We ran r²SCAN on an O vacancy with added 2 H near the interface of nitrided SiO2 on the polar faces of 4H-SiC (0.9 Å into the amorphous SiO2 from interface 1, the Si face, (0001), of 4H-SiC against nitrided SiO2) (remark: one site in one model; not checked against measurements) and found that its binding energy (positive if bound) relative to 2 separate atoms of interstitial H 3.5 Å into the amorphous SiO2 (Fermi level at the VBM of 4H-SiC) is -1.85 eV, its binding energy (positive if bound) relative to 2 separate atoms of interstitial H 3.5 Å into the amorphous SiO2 (Fermi level at mid-gap of 4H-SiC) is 0.29 eV and its binding energy (positive if bound) relative to 2 separate atoms of interstitial H 3.5 Å into the amorphous SiO2 (Fermi level at the CBM of 4H-SiC) is 2.21 eV.